Simulation summary

hexagonal Mn2SbAs (P-6m2)
functional: r2SCAN
mean Bader charge (Mn): 0.77 e
mean Bader charge (Sb): -0.62 e
mean Bader charge (As): -0.93 e

monoclinic MgIrGa4 (C2/m)
functional: r2SCAN
mean Bader charge (Mg): 1.60 e
mean Bader charge (Ir): -1.63 e
mean Bader charge (Ga): 0.01 e

monoclinic magnesium tetrafluoroborate (C2/m)
functional: r²SCAN+rVV10
mean Bader charge (Mg): 1.81 e
mean Bader charge (B): 2.52 e
mean Bader charge (F): -0.86 e

rhombohedral Mg2SbN (R-3m)
functional: r2SCAN
mean Bader charge (Mg): 1.67 e
mean Bader charge (Sb): -0.85 e
mean Bader charge (N): -2.49 e

Na2RuTeO6 (R3)
functional: r2SCAN
mean Bader charge (Na): 0.89 e
mean Bader charge (Ru): 1.88 e
mean Bader charge (Te): 3.29 e
mean Bader charge (O): -1.16 e

monoclinic La8MgCo4 (C2/m)
functional: r2SCAN
mean Bader charge (La): 0.88 e
mean Bader charge (Mg): -0.92 e
mean Bader charge (Co): -1.53 e

Cu2Sn3Cl8 (C2/m)
functional: r²SCAN+rVV10
mean Bader charge (Cu): 0.65 e
mean Bader charge (Sn): 1.33 e
mean Bader charge (Cl): -0.66 e

monoclinic copper germanium selenide (Cc)
functional: r2SCAN
mean Bader charge (Cu): 0.43 e
mean Bader charge (Ge): 0.92 e
mean Bader charge (Se): -0.59 e

trigonal AgMnIrCl6 (P-31c)
functional: r²SCAN+U
mean Bader charge (Ag): 0.67 e
mean Bader charge (Mn): 1.45 e
mean Bader charge (Ir): 1.05 e
mean Bader charge (Cl): -0.53 e

orthorhombic NaBaZrF7 (Pnma)
functional: r2SCAN
mean Bader charge (Na): 0.92 e
mean Bader charge (Ba): 1.76 e
mean Bader charge (Zr): 2.85 e
mean Bader charge (F): -0.79 e

orthorhombic ScMoGa (Imma)
functional: r2SCAN
mean Bader charge (Sc): 1.48 e
mean Bader charge (Mo): -0.67 e
mean Bader charge (Ga): -0.81 e

orthorhombic Mg6Ag2In (Immm)
functional: r2SCAN
mean Bader charge (Mg): 1.34 e
mean Bader charge (Ag): -2.67 e
mean Bader charge (In): -2.72 e

triclinic Au2SeBr3 (P-1)
functional: r²SCAN+rVV10
mean Bader charge (Au): 0.31 e
mean Bader charge (Se): 0.17 e
mean Bader charge (Br): -0.26 e

ZnIn2SnCl6 (P1)
functional: r²SCAN+rVV10
mean Bader charge (Zn): 1.17 e
mean Bader charge (In): 0.81 e
mean Bader charge (Sn): 1.24 e
mean Bader charge (Cl): -0.67 e

hexagonal ZrZnSi (P-6m2)
functional: r2SCAN
mean Bader charge (Zr): 1.51 e
mean Bader charge (Zn): -0.61 e
mean Bader charge (Si): -0.90 e

monoclinic BaLaPt4Ge4 (Pm)
functional: r2SCAN
mean Bader charge (Ba): 1.29 e
mean Bader charge (La): 1.68 e
mean Bader charge (Pt): -1.02 e
mean Bader charge (Ge): 0.28 e

monoclinic CaPb2SnCl8 (P2/m)
functional: r²SCAN+rVV10
mean Bader charge (Ca): 1.61 e
mean Bader charge (Pb): 1.36 e
mean Bader charge (Sn): 1.38 e
mean Bader charge (Cl): -0.71 e

CaCm(PO4)2 (P-1)
functional: r2SCAN
mean Bader charge (Ca): 1.68 e
mean Bader charge (Cm): 2.39 e
mean Bader charge (P): 3.88 e
mean Bader charge (O): -1.48 e

LaAuAl2 (Cmcm)
functional: r2SCAN
mean Bader charge (La): 1.35 e
mean Bader charge (Au): -2.51 e
mean Bader charge (Al): 0.58 e

Y3Mg3RhCu2 (P-62m)
functional: r2SCAN
mean Bader charge (Y): 1.51 e
mean Bader charge (Mg): 1.31 e
mean Bader charge (Rh): -3.70 e
mean Bader charge (Cu): -2.39 e

orthorhombic BaSrSn3 (Cmcm)
functional: r2SCAN
mean Bader charge (Ba): 1.28 e
mean Bader charge (Sr): 1.35 e
mean Bader charge (Sn): -0.88 e

orthorhombic TaMnP (Pnma)
functional: r2SCAN
mean Bader charge (Ta): 1.21 e
mean Bader charge (Mn): 0.34 e
mean Bader charge (P): -1.55 e

monoclinic K2BaMgBr6 (P21/c)
functional: r²SCAN+rVV10
mean Bader charge (K): 0.85 e
mean Bader charge (Ba): 1.55 e
mean Bader charge (Mg): 1.72 e
mean Bader charge (Br): -0.83 e

tetragonal RbInH4 (I41/a)
functional: r2SCAN
mean Bader charge (Rb): 0.84 e
mean Bader charge (In): 1.03 e
mean Bader charge (H): -0.47 e

tetragonal CsK2OsO4 (I-4m2)
functional: r2SCAN
mean Bader charge (Cs): 0.84 e
mean Bader charge (K): 0.86 e
mean Bader charge (Os): 1.83 e
mean Bader charge (O): -1.10 e

Rb3Ac3ThSe8 (R-3m)
functional: r²SCAN+rVV10
mean Bader charge (Rb): 0.81 e
mean Bader charge (Ac): 2.01 e
mean Bader charge (Th): 2.25 e
mean Bader charge (Se): -1.34 e

La2Co2In (Pbam)
functional: r2SCAN
mean Bader charge (La): 1.26 e
mean Bader charge (Co): -0.82 e
mean Bader charge (In): -0.88 e

cubic NiAuSn (F-43m)
functional: r2SCAN
mean Bader charge (Ni): -0.10 e
mean Bader charge (Au): -0.58 e
mean Bader charge (Sn): 0.68 e

tetragonal Ti5Fe4Ir (P4/mmm)
functional: r2SCAN
mean Bader charge (Ti): 1.28 e
mean Bader charge (Fe): -1.20 e
mean Bader charge (Ir): -1.63 e

rhombohedral Li4Pa3HfSe8 (R-3m)
functional: r2SCAN
mean Bader charge (Li): 0.91 e
mean Bader charge (Pa): 1.79 e
mean Bader charge (Hf): 1.84 e
mean Bader charge (Se): -1.36 e

monoclinic LiHgPd2F8 (C2/m)
functional: r2SCAN
mean Bader charge (Li): 0.93 e
mean Bader charge (Hg): 1.37 e
mean Bader charge (Pd): 1.42 e
mean Bader charge (F): -0.64 e

monoclinic K2Mn3V2O8(OH)2 (C2/m)
functional: r²SCAN+U
mean Bader charge (K): 0.86 e
mean Bader charge (Mn): 1.58 e
mean Bader charge (V): 2.25 e
mean Bader charge (O): -1.22 e
mean Bader charge (H): 0.61 e